{"compound": "tantalum diarsenide (20-1) on Sr3SiO (100)", "method": "r2SCAN+rVV10", "remark": "this method failed a lab check: work of separation", "work of separation [J/m²]": 1.38}
{"compound": "yttrium phosphide (100) on silicon triboride (010)", "method": "r2SCAN+rVV10", "shortest distance across [Å]": 2.18, "interface dipole [eV]": -0.24}
{"compound": "crystalline Zr on amorphous ZrO2", "method": "DFT (r2SCAN)", "remark": "a learned potential made the glass", "work function of the parted electrode [eV]": 3.903, "unrelaxed work of separation [J/m²]": 4.305}
{"compound": "yttrium tantalate (−111) with a ruthenium (0001) overlayer", "method": "r2SCAN+rVV10 with HSE06 band edges", "electron barrier [eV]": 1.96}
{"compound": "barium molybdate (112) on a Ge2As2Te5 (0001) substrate", "method": "r2SCAN+rVV10 with HSE06 band edges", "valence offset (film less substrate) [eV]": -3.32, "conduction offset (film less substrate) [eV]": 1.75}
{"compound": "Pm-3m CoAl(110) on P-62m CaP(10-10)", "method": "r2SCAN+rVV10", "remark": "this method failed a lab check: work of separation", "work of separation [J/m²]": 2.20}
{"compound": "Yb3Si5 contact on H-terminated diamond (111)", "method": "r2SCAN with HSE06 band edges", "remark": "this method failed its lab check", "electron barrier [eV]": 3.98, "hole barrier [eV]": 1.32}
{"compound": "hexagonal cadmium sulfide (11-20) on RuGe (100)", "method": "r2SCAN+rVV10", "work of separation [J/m²]": 1.34, "shortest distance across [Å]": 2.32, "interface dipole [eV]": 0.47}